## single gas-phase pair of neutral N and I atoms, lowest electronic state found, spin-unrestricted
scalar-relativistic r2SCAN results
N↑ − N↓ at 1.8 Å separation: 2
N↑ − N↓ at 2 Å separation: 2

## single gas-phase pair of neutral Tl and Pb atoms, lowest electronic state found, spin-unrestricted
scalar-relativistic r2SCAN results
N↑ − N↓ at 1.6 Å separation: 1
N↑ − N↓ at 1.8 Å separation: 1
N↑ − N↓ at 2 Å separation: 1
N↑ − N↓ at 2.2 Å separation: 3
N↑ − N↓ at 2.4 Å separation: 3
N↑ − N↓ at 2.6 Å separation: 3

## an isolated pair of neutral N and Hg atoms, lowest electronic state found, spin-unrestricted
scalar-relativistic r2SCAN results
N↑ − N↓ at 0.2 Å separation: 1
N↑ − N↓ at 0.25 Å separation: 1
N↑ − N↓ at 0.3 Å separation: 1
N↑ − N↓ at 0.35 Å separation: 1
N↑ − N↓ at 0.4 Å separation: 1
N↑ − N↓ at 0.45 Å separation: 1

## single gas-phase pair of neutral N and Pt atoms, lowest electronic state found, spin-unrestricted
scalar-relativistic LDA results
remark: unlike r2SCAN's
N↑ − N↓ at 0.4 Å separation: 1
N↑ − N↓ at 0.6 Å separation: 1

## single gas-phase pair of neutral F and Y atoms, lowest electronic state found, spin-unrestricted
scalar-relativistic ωB97M-V results
remark: unlike r2SCAN's
N↑ − N↓ at 0.7 Å separation: 2
N↑ − N↓ at 1 Å separation: 0.00

## single gas-phase pair of neutral K and Br atoms, lowest electronic state found, spin-unrestricted
scalar-relativistic r2SCAN results
N↑ − N↓ at 0.2 Å separation: 0.00
N↑ − N↓ at 0.25 Å separation: 0.00
N↑ − N↓ at 0.3 Å separation: 0.00
N↑ − N↓ at 0.35 Å separation: 0.00
N↑ − N↓ at 0.4 Å separation: 0.00
N↑ − N↓ at 0.45 Å separation: 2

## single gas-phase pair of neutral Sn and Ir atoms, lowest electronic state found, spin-unrestricted
scalar-relativistic r2SCAN results
N↑ − N↓ at 1.1 Å separation: 1
N↑ − N↓ at 1.2 Å separation: 1
N↑ − N↓ at 1.3 Å separation: 1
N↑ − N↓ at 1.4 Å separation: 1
N↑ − N↓ at 1.5 Å separation: 1
N↑ − N↓ at 1.6 Å separation: 1

## single gas-phase pair of neutral Be and Te atoms, lowest electronic state found, spin-unrestricted
scalar-relativistic r2SCAN results
N↑ − N↓ at 0.9 Å separation: 0.00
N↑ − N↓ at 1 Å separation: 0.00
N↑ − N↓ at 1.1 Å separation: 0.00
N↑ − N↓ at 1.2 Å separation: 0.00
N↑ − N↓ at 1.3 Å separation: 0.00
N↑ − N↓ at 1.4 Å separation: 0.00

## single gas-phase pair of neutral Sr and Pd atoms, lowest electronic state found, spin-unrestricted
scalar-relativistic r2SCAN results
N↑ − N↓ at 0.8 Å separation: 0.00
N↑ − N↓ at 0.9 Å separation: 0.00
N↑ − N↓ at 1 Å separation: 0.00
N↑ − N↓ at 1.1 Å separation: 0.00
N↑ − N↓ at 1.2 Å separation: 0.00
N↑ − N↓ at 1.3 Å separation: 0.00

## single gas-phase pair of neutral Ge and Lu atoms, lowest electronic state found, spin-unrestricted
scalar-relativistic r2SCAN results
N↑ − N↓ at 0.35 Å separation: 3
N↑ − N↓ at 0.4 Å separation: 1
N↑ − N↓ at 0.45 Å separation: 1
N↑ − N↓ at 0.5 Å separation: 1
N↑ − N↓ at 0.6 Å separation: 3
N↑ − N↓ at 0.7 Å separation: 3

## single gas-phase pair of neutral Na and Pd atoms, lowest electronic state found, spin-unrestricted
scalar-relativistic Hartree-Fock results
remark: unlike r2SCAN's
N↑ − N↓ at 0.4 Å separation: 3

## single gas-phase pair of neutral Rb and Nb atoms, lowest electronic state found, spin-unrestricted
scalar-relativistic CCSD(T) results
remark: less sure, as one determinant describes the pair poorly; unlike r2SCAN's
N↑ − N↓ at 2.2 Å separation: 4
N↑ − N↓ at 2.4 Å separation: 4
N↑ − N↓ at 2.6 Å separation: 4
N↑ − N↓ at 2.8 Å separation: 4

## an isolated pair of neutral Fe and Bi atoms, lowest electronic state found, spin-unrestricted
scalar-relativistic ωB97M-V results
remark: unlike r2SCAN's
N↑ − N↓ at 0.4 Å separation: 1
N↑ − N↓ at 0.7 Å separation: 1
N↑ − N↓ at 0.9 Å separation: 1
N↑ − N↓ at 1.3 Å separation: 3
N↑ − N↓ at 2 Å separation: 1
N↑ − N↓ at 2.2 Å separation: 1

## single gas-phase pair of neutral Y and Cd atoms, lowest electronic state found, spin-unrestricted
scalar-relativistic r2SCAN results
N↑ − N↓ at 2.2 Å separation: 3
N↑ − N↓ at 2.4 Å separation: 3
N↑ − N↓ at 2.6 Å separation: 3

## single gas-phase pair of neutral Mg and Ni atoms, lowest electronic state found, spin-unrestricted
scalar-relativistic r2SCAN results
N↑ − N↓ at 1.3 Å separation: 0.00
N↑ − N↓ at 1.4 Å separation: 0.00
N↑ − N↓ at 1.5 Å separation: 0.00
N↑ − N↓ at 1.6 Å separation: 0.00
N↑ − N↓ at 1.8 Å separation: 2
N↑ − N↓ at 2 Å separation: 2

## single gas-phase pair of neutral Be and Au atoms, lowest electronic state found, spin-unrestricted
scalar-relativistic r2SCAN results
N↑ − N↓ at 0.15 Å separation: 3
N↑ − N↓ at 0.2 Å separation: 3
N↑ − N↓ at 0.25 Å separation: 3
N↑ − N↓ at 0.3 Å separation: 1
N↑ − N↓ at 0.35 Å separation: 1
N↑ − N↓ at 0.4 Å separation: 1